We ran r2SCAN on Zr₄MgN₆ (No. 12) and found that its ΔHf is -1.7 eV/atom.

When Ti₄Li₂O₉ (No. 165) is calculated with HSE06, the ΔHf is -3.0 eV/atom.

When stannite copper cadmium germanium selenide is calculated with r2SCAN, the ΔHf is -0.4 eV/atom.

When foordite tin niobate is calculated with r2SCAN, the ΔHf is -2.6 eV/atom.

When Al₁₂Au₁₇ (No. 217) is calculated with PBEsol, the ΔHf is -0.2 eV/atom.

We ran HSE06 on ZnPtP₆ (No. 201) and found that its ΔHf is -0.3 eV/atom.

We ran r2SCAN on AlZnAsS (No. 160) and found that its ΔHf is -0.8 eV/atom.

We ran r²SCAN+rVV10 on Ta₄CoMg₆LiO₁₈ (No. 143) and found that its ΔHf is -2.9 eV/atom.

We ran r2SCAN on NaLi11Ag6BiSb5 (P-4m2) and found that its ΔHf is -0.5 eV/atom.

When Mn₂Bi₂La₄O₄Te (No. 139) is calculated with HSE06, the ΔHf is -2.4 eV/atom.

We ran HSE06 on RhAuAg₂S₄ (No. 55) and found that its ΔHf is -0.3 eV/atom.

When Co₅Te₈ (No. 164) is calculated with r2SCAN, the ΔHf is -0.1 eV/atom.

When SnIrTh (No. 189) is calculated with LDA, the ΔHf is -0.9 eV/atom.

We ran r2SCAN on TaNbO5 (P-1) and found that its ΔHf is -3.0 eV/atom.

When Mn₃ZnO₄ (No. 121) is calculated with r²SCAN+U, the ΔHf is -1.9 eV/atom.

When strontium metasilicate (SrSiO₃) (No. 221) is calculated with r²SCAN+rVV10, the ΔHf is -3.1 eV/atom. When SrSiO3 (C2/c) is measured, the formation enthalpy is -371.2 kcal/mol, or -3.219 eV/atom (single crystal, 298 K).